According to WC, ZrPdZn2 in Imm2 has a V/N of 15.6 Å³/atom.
At the HSE06 level, Ag2NaLiZn2Se4 in C222 shows a density of 3.842 g/cc, an average nearest-neighbour interatomic distance of 2.503 Å, a lattice parameter a of 6.327 Å, a b-axis lattice constant of 14.94 Å, a c-axis lattice parameter of 6.330 Å and a mean Ag-site bond distance (CN = 20) of 4.402 Å.
According to PET-OMat-S (machine-learned potential), Ba2AgCuAl6 in R-3m has an E_f of -0.14 eV per atom.
According to r2SCAN, CaIrPtSi2 in I-4m2 has a lowest ω_opt(Γ) (< 0 if imaginary) of 103.7 cm^-1.
At the HSE06 level, Cs3AgO in P63/mmc shows a calculated bandgap of 2.30 eV.
At the WC level, stannite-type CZGeS (under uniaxial strain of +2.4% in the [001] direction) shows a calculated minimum direct band gap of 0.412 eV. When unstrained Cu2ZnGeS4 (stannite, I-42m) is measured, the band gap is 2.25 eV (300 K, direct).
According to r2SCAN, Ba2InO3Br in P4/nmm ((001) biaxial strain, ε = -1%) has an out-of-plane strain normal to (001) of 1.232 %.
At the B3LYP+SOC level, Sr2ZnO2Br2 in C2/m shows a calculated bandgap of 5.46 eV.